{"formula": "BaNi3Zn2", "sg": "P6/mmm", "case": "Ga substituting for Zn, 16.7% Ga", "xc": "OFR2", "density of states within about 0.4 eV of the Fermi energy [states/eV per atom]": 0.495}
{"formula": "Ca4Se3", "sg": "R-3m, #166", "xc": "PET-OMAD-S (machine-learned potential)", "mean atomic volume [Å³ per atom]": 28.1}